Task: estimate the PET-MAD-S 1.6 (machine-learned potential) result for the indium aluminum nitride In2AlN3 in Immm.
Answer: bulk modulus B 208 GPa

Task: estimate the MACE-MPA-0 (machine-learned potential) result for CdZn3SeTe3 in P3m1 (at 3 GPa) (remark: without LO-TO splitting).
Answer: maximum zone-center phonon frequency (no LO-TO splitting) 197 cm⁻¹

Q: What does r2SCAN+rVV10 give for the rubidium nickel telluride Rb2NiTe2 in Immm ([010] axis strained uniaxially by +2%)?
A: The strain energy is 1.333 meV atom⁻¹ and the uniaxial tensile stress (negative in compression) is 0.645 GPa.

Task: estimate the revTPSS result for PbCdSSe in R3m ([0001] axis strained uniaxially by +2%).
Answer: computed minimum vertical band gap 1.070 eV